Computed values

Task: estimate the r2SCAN meta-GGA result for RuTc3O (P-3m1, trigonal).
Answer: magnetic moment 0.00 μB per atom